Computed values

Q: What does r2SCAN give for Li2Ta4O11(10-14) (R-3c) (outermost layer O (out of TaO2), subsurface Li, TaO (out of TaO2) and O)?
A: The computed band gap at the surface is 3.63 eV.

Task: estimate the r2SCAN result for a neutral scandium monovacancy in ScAg2 (I4/mmm) (Sc-rich chemical potentials).
Answer: defect formation energy (no ionic relaxation) 2.74 eV and net moment change 0.0 Bohr magnetons